{"formula": "strontium gallate", "sg": "I-42d, no. 122", "xc": "DFT (r2SCAN)", "Bader partial charge averaged over Sr sites [e]": 1.62, "Bader partial charge averaged over Ga sites [e]": 1.90, "Bader partial charge averaged over O sites [e]": -1.35}
{"formula": "Tl4PoSe5", "sg": "I4/m, no. 87", "xc": "r2SCAN+rVV10", "Bader partial charge averaged over Tl sites [e]": 0.60, "Bader partial charge averaged over Po sites [e]": 0.95, "Bader partial charge averaged over Se sites [e]": -0.67}